DFT results

rVV10 gives C₄₆H₅₄Si₂ (P1̄) (under an applied pressure of 2 GPa) (remark: doubtful) a directionally averaged hole effective mass (harmonic mean) of 2.070 m_e.
LAK predicts that CaC₄O₄ (I4₁/amd) (+0.8% axial strain in the [100] direction) (remark: doubtful) has a directionally averaged hole effective mass (harmonic mean) of 3.164 m_e.
DFT-PBEsol predicts that MgCd₃Hf₄N₈ (C2) has a directionally averaged hole effective mass (harmonic mean) of 1.439 m_e.
vdW-DF-cx gives Sr2CdZnO2Se2 (P3m1) (on the lattice of Sr2CdZnO2S2) a directionally averaged hole effective mass (harmonic mean) of 0.428 m_e.